* the transition state of the gas-phase protolysis RuHCl3 + H2 → RuH2Cl2 + HCl, singlet path: ωB97X-D3(BJ) Ru-Cl distance (breaking bond) 2.40 Å, Ru-Cl Mayer bond order (breaking bond) 0.70, H-H distance (breaking bond) 1.92 Å, H-H Mayer bond order (breaking bond) 0.00, Ru-H distance (forming bond) 1.60 Å, Ru-H Mayer bond order (forming bond) 0.58
* the product complex of the gas-phase abstraction RuCl2(CO)3 + SiCl3 → RuCl(CO)3 + SiCl4, doublet: ωB97X-D3(BJ) Ru-Cl distance (bond that the reaction breaks) 2.75 Å, Ru-Cl Mayer bond order (bond that the reaction breaks) 0.26, Si-Cl distance (bond that the reaction forms) 2.03 Å, Si-Cl Mayer bond order (bond that the reaction forms) 1.15